With r²SCAN+U, we obtain for Li4Ni3F12 in R-3, no. 148 a calculated least direct gap of 1.25 eV.